crystal & space group & theory & harmonic average of the effective mass of holes over crystal directions [m_e] \\
\hline
YAgSe2 & C2/m & DFT (LDA) & 0.306 \\